{"formula": "trigonal CsScGe2Br8", "sg": "P-3", "xc": "r²SCAN+rVV10", "quadrupole coupling size (Sc) [MHz]": 0.540, "highest NQR line (Sc) [MHz]": 0.116, "field gradient Vzz (Ge) [×10²¹ V/m²]": -14.1, "field gradient's asymmetry (Ge)": 0.00, "quadrupole coupling size (Ge) [MHz]": 66.7, "highest NQR line (Ge) [MHz]": 11.1}